First-principles data

SiH3SiH2 adsorbed on Ni/Si-terminated NiSi(111) precovered with 1.9 (Cp) per nm² (1.54 nm² cell) was studied in r2SCAN+rVV10//rev-vdW-DF2 (remark: the same calculation in rev-vdW-DF2 missed its lab check on clean surfaces), where its formation energy relative to SiH$_{4}$(g) and H$_{2}$(g) equals -1.11 eV.
Within DD-PBE0, N_O in amorphous In-Ga-Zn-O (In:Ga:Zn = 2:2:1) (O site, originally CN = 3 with r(O–Ga) = 1.85, 1.86 Å and r(O–In) = 2.25 Å, E$_{C}$ − E$_{F}$ = 0, w.r.t. ½N$_{2}$ and ½O$_{2}$) (remark: a learned potential made the glass; not checked against measurements, and a related check on crystals missed; one site in one model) is found to have a charged-state formation energy (q = +1) of 6.26 eV and a charged-state formation energy (q = -1) of 3.69 eV.
adsorbed CH$_{3}$C(O)CHC(CH$_{2}$)O on Ru(10$\bar{1}$5) was studied in r2SCAN+rVV10//rev-vdW-DF2 (remark: the same calculation in rev-vdW-DF2 missed its lab check), where its formation energy relative to CH$_{4}$(g), H$_{2}$O(g) and H$_{2}$(g) equals 3.58 eV.
Within HSE06, H_i near the a-Al$_{2}$O$_{3}$/a-InGaZnO$_{4}$ interface (z = 5.2 Å into a-Al$_{2}$O$_{3}$ (z = 0 at interface 2), nearest bonded atoms 1 O at q = +1 and 1 Al at q = -1, ε$_{F}$ = ε$_{VBM}$ of a-InGaZnO$_{4}$, μ set by molecular H$_{2}$) (remark: one site in one model; not checked against measurements) is found to have a ΔH$_{f}$ (q = +1) of -3.05 eV, a ΔH$_{f}$ (q = 0) of 2.52 eV and a ΔH$_{f}$ (q = -1) of 4.43 eV.
Within optB88-vdW//rev-vdW-DF2, CHC adsorbed on the N termination of epsilon-TaN(10$\bar{1}$1) (remark: the same calculation in rev-vdW-DF2 missed its lab check) is found to have a formation energy relative to CH$_{4}$(g) and H$_{2}$(g) of 1.85 eV.
the Si_C defect near the polar-face SiO$_{2}$/4H-SiC interface (3.8 Å into the 4H-SiC from interface 1, the Si face, (0001), of 4H-SiC against SiO2, at a site bonded to 4 Si, Fermi level at the VBM of 4H-SiC, against Si and graphite) was studied in HISS (remark: one site in one model; not checked against measurements), where its ΔH$_{f}$ (q = +2) equals 3.41 eV, its ΔH$_{f}$ (q = +1) equals 3.23 eV and its ΔH$_{f}$ (q = 0) equals 3.62 eV.
N on O's site in amorphous In-Ga oxide (In:Ga = 1:2) (at an O site originally bonded to Ga at 1.85 Å, In at 2.12 Å, In at 2.19 Å, Ga at 2.21 Å, Fermi level at the conduction band minimum, against ½N2 and ½O2) was studied in DD-PBE0 (remark: a learned potential made the glass; not checked against measurements, and a related check on crystals missed; one site in one model), where its charged-state formation energy (q = +1) equals 6.19 eV and its charged-state formation energy (q = -1) equals 2.41 eV.
Within HISS, oxygen vacancy (V_O) close to the interface between amorphous Al$_{2}$O$_{3}$ and amorphous SiO$_{2}$ (a-SiO$_{2}$ side, 4.5 Å from interface 2, site with 2 Si nearest neighbors, Fermi level at the valence band maximum of a-Al$_{2}$O$_{3}$, O$_{2}$ molecule reference) (remark: one site in one model; not converged with the cell's size; not checked against measurements) is found to have a ΔH$_{f}$ (q = +2) of -1.36 eV.
Within rev-vdW-DF2, Ir(CH$_{3}$C(O)CC(CH$_{3}$)O)(C$_{2}$H$_{4}$)$_{2}$ adsorbed on a (211)-oriented iridium substrate (remark: this method missed its lab check) is found to have a formation energy (reference phases: Ir(s), CH$_{4}$(g), H$_{2}$O(g), H$_{2}$(g)) of 6.43 eV.
an O vacancy holding one H in amorphous InGaZnO4 (mean over sites, Fermi level at the conduction band minimum, against ½O2 and ½H2) was studied in HISS (remark: a learned potential made the glass; not checked against measurements), where its charged-state formation energy (q = +1) equals 3.69 eV.
Within r²SCAN, interstitial H near the interface of Al2O3 on GaN(0001) (0.6 Å into the amorphous Al2O3 from interface 1, the Ga face, (0001), of GaN against Al2O3, bonded to 1 O at charge +1, bonded to 1 Al at charge -1, Fermi level at the VBM of GaN, against H2 molecules) (remark: one site in one model; not checked against measurements) is found to have a ΔH$_{f}$ (q = 0) of 2.55 eV.
Within HSE06, N on O's site in amorphous Ga-Zn oxide (Ga:Zn = 1:5) (at an O site originally bonded to Ga at 1.80 Å, Zn at 1.89 Å, Zn at 1.98 Å, Fermi level at the conduction band minimum, against ½N2 and ½O2) (remark: a learned potential made the glass; not checked against measurements, and a related check on crystals missed; a single hole may be bound too weakly; one site in one model) is found to have a charged-state formation energy (q = 0) of 4.48 eV.